* TiSc2O5(001) (Cmcm, #63), 5.0 Å film: vdW-DF3-opt1 ionisation energy 5.20 eV
* HgCaSrP2(110) (Cmc2_1, #36), 12.3 Å film: vdW-DF3-opt2 ionisation energy 3.39 eV
* PbSe(11-20) (P6_3/mmc, #194), 8.4 Å film: sX-LDA ionisation energy 4.90 eV
* Al4PAs2Sb(100) (I-42m, #121), 11.5 Å film: PBEsol ionisation energy 5.05 eV
* scheelite-type LuPO4(001), 13.7 Å film: WC ionisation energy 7.17 eV
* BaS3(100) (Aea2, #41), 3.4 Å film: HSE06 ionisation energy 4.69 eV
* TiCu2Li2S4(001) (I-42m, #121), 11.2 Å film: HISS ionisation energy 4.81 eV
* BeMgSe2(11-20) (P3m1, #156), 7.8 Å film: PBEsol+D3(BJ) ionisation energy 6.04 eV
* KAsF6(11-20) (R-3m, #166), 11.2 Å film: PBEsol ionisation energy 9.51 eV
* ZnCaO2(001) (Pnma, #62), 16.0 Å film: PBEsol ionisation energy 6.07 eV
* antifluorite SnCa2(111), 8.6 Å film: PBEsol ionisation energy 3.04 eV
* HgMnK2Cl6(110) (P-1, #2), 7.2 Å film: HSE06 (remark: not the ground state) ionisation energy 7.42 eV